Calculated properties

| Formula | Space group | Case | Theory | Result |
|---|---|---|---|---|
| PdO2F2 | P-1 | under 2 GPa | GW (G0W0@r²SCAN) | computed band gap 2.56 eV |
| HgSiS | P3m1 | - | HSE06 | computed smallest direct gap 1.341 eV |
| Nb5Ru | Cmmm | - | PBEsol | energy of formation -0.16 eV per atom |
| Au3Mg4 | I4/mmm | biaxially strained by +2.4% in the (110) plane | r2SCAN | strain normal to the (110) plane -1.257 % |